Simulation summary

Task: estimate the DFT (r2SCAN) result for In3CaGe4 (Im-3m, cubic).
Answer: formation energy 0.1 eV per atom

Task: estimate the DFT (r2SCAN) result for ZrCa3O5 (C2/m, monoclinic).
Answer: density 3.60 g/cm³, energy above competing phases 55 meV/atom and cohesive energy 6.28 eV/atom

Q: What does hybrid DFT (HSE06) give for Ba2Ag(PO4)2 (P21/c)?
A: The calculated least direct gap is 2.06 eV.

Task: estimate the DFT (r2SCAN) result for AgNaSiF6 (Pnma, orthorhombic).
Answer: volume 14 Å³ per atom